Calculated properties

We ran DD-PBE0 + transition-state theory with r²SCAN prefactors on an O vacancy in amorphous InGaZnO4 (cooled at 270 K/ps) (mean over samples) (remark: a learned potential made the glass; not checked against measurements) and found that its log10 D (cm²/s) at 100 °C, EF at the CBM, with trapping in charge state 0 is -28.4, its log10 D (cm²/s) at 200 °C, EF at the CBM, with trapping in charge state 0 is -22.5, its log10 D (cm²/s) at 300 °C, EF at the CBM, with trapping in charge state 0 is -18.6 and its log10 D (cm²/s) at 400 °C, EF at the CBM, with trapping in charge state 0 is -15.9.